First-principles data

[PBEsol ΔSCF on r2SCAN geometries] α-Al2O3 (space group R-3c), interstitial Ir, charge -1, atom: Al with 5 O at 1.75 to 2.25 Å and 1 Ir at 2.20 Å, 2.2 Å from the defect (remark: such values missed their lab check, which had only other elements): Al 2p core-level shift relative to the perfect crystal = -1.29 eV
[r2SCAN ΔSCF on HSE06 geometries] pseudomorphic Al₀.₂₅Ga₀.₇₅N/GaN(0001), Al atom (bonded to 4 N at 1.85 to 2.13 Å; 2.0 Å from the defect's centre; 0.7 Å into the Al0.25Ga0.75N from the interface at the Ga face (0001) of GaN) at interstitial H (charge +1; 2.7 Å into the Al0.25Ga0.75N from the interface at the Ga face (0001) of GaN) in a stack (remark: atoms' shifts narrowly missed their lab check; one small model of the interface; the alloy is an ordered stand-in; the frozen core made Al's shifts 12% off in test molecules): Al 2p CLS vs. the mean BE in the defect-free Al₀.₂₅Ga₀.₇₅N interior = 0.98 eV
[LAK ΔSCF on r2SCAN geometries] Ti₃AlC(001)/m-HfO₂(001)/Ti₃AlC(001) stack, Al atom (bonded to 1 O at 1.88 Å, 1 N at 2.00 Å and 3 Ti at 2.81 to 2.98 Å; bonded to the added N; in the electrode's outer plane) at interstitial N (0.4 Å outside the electrode's outer plane) in a stack (remark: atoms' shifts narrowly missed their lab check; one small model of the interface; the stack's own moments are left out; the frozen core made Al's shifts 12% off in test molecules): Al 2p BE shift vs. the same atom without the defect = 0.53 eV
[PBEsol ΔSCF on r2SCAN geometries] amorphous Al2O3 between TiN(001) electrodes, Al atom (bonded to 4 O at 1.79 to 1.82 Å; 2.7 Å into the amorphous Al2O3 from the electrode's outer plane) in a stack (remark: atoms' shifts narrowly missed their lab check; one small model of the interface; the stack has a lower, rebuilt form; the shift's zero is unsure by a few tenths of an eV; the frozen core made Al's shifts 12% off in test molecules): aluminum 2p binding energy minus its average over the amorphous Al₂O₃ region 3 to 5.5 Å away from the metal = 0.01 eV, Al 2p binding energy shift due to initial-state effects, relative to the mean over Al atoms in the amorphous Al₂O₃ lying 3 to 5.5 Å from the metal = 0.18 eV, final-state (relaxation) component of the Al 2p chemical shift referenced to the mean peak position in amorphous Al₂O₃ at 3 to 5.5 Å from the metal = -0.17 eV
[r2SCAN ΔSCF] alpha-gallium(III) nitride, Al–N complex (Al_Ga–Nᵢ), charge -1, atom: Al with 5 N at 1.85 to 1.96 Å, part of the defect (remark: such values missed their lab check, which had only other elements): Al 2p binding energy minus that of aluminum substituting for gallium in charge state 0 = -0.71 eV, Al 2p BE shift due to initial-state effects, relative to the Al-on-Ga defect at q = 0 = -0.69 eV, Al 2p XPS shift due to final-state effects (referenced to aluminum substituting for gallium in the 0 charge state) = -0.02 eV
[HSE06 ΔSCF] amorphous Al2O3 on amorphous In3GaZn2O8, Al atom (bonded to 4 O at 1.74 to 1.82 Å; 4.8 Å from the defect's centre; 0.3 Å into the amorphous In3GaZn2O8 from the interface) at an O vacancy with added NH (charge +3; spin moment 1 μB; 1.0 Å into the amorphous In3GaZn2O8 from the interface) in a stack (remark: atoms' shifts narrowly missed their lab check; one small model of the interface; the mean of any spin-split line; includes a wider rearrangement of the stack; atoms move off their sites; the frozen core made Al's shifts 12% off in test molecules): Al 2p BE shift vs. the same atom without the defect = 0.58 eV
[HSE06 ΔSCF on r2SCAN geometries] wurtzite AlN (space group P63mc), Sb on N's site, charge 0, atom: Al with 3 N at 1.87 Å and 1 Sb at 2.36 Å, 2.4 Å from the defect (remark: such values missed their lab check, which had only other elements): Al 2p core-level shift relative to the perfect crystal = -0.57 eV
[HSE06 ΔSCF] Al₂O₃/Al₀.₂₅Ga₀.₇₅N(0001), Al atom (bonded to 3 N at 1.88 to 1.91 Å; 1.9 Å from the defect's centre; 6.0 Å into the Al0.25Ga0.75N from the interface at the Ga face (0001) of Al0.25Ga0.75N) at an N vacancy (charge 0; spin moment 1 μB; 6.1 Å into the Al0.25Ga0.75N from the interface at the N face (000-1) of Al0.25Ga0.75N) in a stack (remark: atoms' shifts narrowly missed their lab check; one small model of the interface; the glass has partly ordered; the mean of any spin-split line; includes a move of the unpaired electrons, which photoemission may not show; the frozen core made Al's shifts 12% off in test molecules): Al 2p BE shift vs. the same atom without the defect = 0.18 eV
[r2SCAN ΔSCF on HSE06 geometries] amorphous ZrO2 on amorphous Al2O3, Al atom (bonded to 5 O at 1.82 to 1.97 Å; 1.6 Å from the defect's centre; 0.1 Å into the amorphous ZrO2 from the interface) at an O vacancy (charge +1; spin moment 1 μB; 1.7 Å into the amorphous ZrO2 from the interface) in a stack (remark: atoms' shifts narrowly missed their lab check; one small model of the interface; the mean of any spin-split line; includes a wider rearrangement of the stack; the carrier is trapped on other atoms nearby; the frozen core made Al's shifts 12% off in test molecules): Al 2p BE shift vs. the same atom without the defect = -0.11 eV
[r2SCAN ΔSCF] hafnium zirconate (space group Pc, monoclinic), Al–C complex (Al_Hf–C_O), polar orthorhombic phase, Hf and Zr in alternate (001) planes, charge +3, on the O site with 2 Hf at 2.04 to 2.13 Å and 1 Zr at 2.17 Å, atom: Al with 4 O at 1.80 to 1.93 Å, 1 C at 1.96 Å, 1 Hf at 2.89 Å and 1 Zr at 2.91 Å, part of the defect (remark: such values missed their lab check, which had only other elements): Al 2p binding energy minus that of aluminum substituting for hafnium in charge state -1 = -0.40 eV, Al 2p BE shift due to initial-state effects, relative to the Al-on-Hf defect at q = -1 = -0.34 eV, Al 2p XPS shift due to final-state effects (referenced to aluminum substituting for hafnium in the -1 charge state) = -0.06 eV
[PBEsol ΔSCF on HSE06 geometries] Al₂O₃ on SiO₂ (both amorphous), Al atom (bonded to 4 O at 1.69 to 1.81 Å; 0.2 Å into the amorphous Al2O3 from the interface) in a stack (remark: atoms' shifts narrowly missed their lab check; one small model of the interface; the frozen core made Al's shifts 12% off in test molecules): ΔE_B(Al 2p) referenced to the average line position inside the a-Al₂O₃ layer = 0.25 eV, Al 2p BE shift due to initial-state effects, relative to the average BE inside the a-Al₂O₃ layer = 0.03 eV, final-state contribution to the Al 2p core-level shift relative to the mean line inside the amorphous Al₂O₃ = 0.22 eV
[HSE06 ΔSCF on r2SCAN geometries] diamond cubic Si (space group Fd-3m), Al on Si's site next to As on Si's site, charge 0, atom: Al with 3 Si at 2.41 Å and 1 As at 2.48 Å, part of the defect (remark: such values missed their lab check, which had only other elements; one k-point can split like atoms by about 0.3 eV): Al 2p binding energy minus that of aluminum substituting for silicon in charge state -1 = 0.83 eV